First-principles data

crystal & system & functional & remark & E$_B$(Pd 3d5/2) (E$_F$ = 0, calibrated to one experimental line) [eV] & Pd 3d5/2 CLS relative to the substrate component [eV] & initial-state term of ΔE$_B$(Pd 3d5/2) relative to the substrate line [eV] & final-state (screening) contribution to the Pd 3d5/2 binding energy shift from the substrate line [eV] \\
\hline
bare Pd(111) & surface Pd atom (bonded to 9 Pd, and to Mo of the adsorbate; 0.1 Å above the adsorbate-free surface's top heavy atom) beside intact adsorbed MoO2Cl2, coverage 0.95 per nm² & r2SCAN ΔSCF on r2SCAN+rVV10 geometries & its lab check passed, but had no case like this; at best metastable, as a reacted form is lower & 335.78 & 0.70 & 0.20 & 0.50 \\